At the HSE06 level, oxygen vacancy near the a-HfO2/a-In2O3 interface (0.6 Å into the amorphous In2O3 from interface 1) (remark: one site in one model; one charge is only metastable; the glass itself may hold the carrier; includes a wider rearrangement of the stack; a lower structure may be missing; this method missed its lab check) shows a (+2/0) charge transition level above the VBM of amorphous In2O3 of 2.83 eV.